Computed values

Task: estimate the HISS result for Cu2MgSeSiTe3 (space group Cm) (+1.5% isotropic strain within the (001) plane).
Answer: calculated VBM–CBM gap 2.02 eV

Q: What does HSE06 hybrid DFT give for β-NV2?
A: The calculated VBM–CBM gap is 0.00 eV.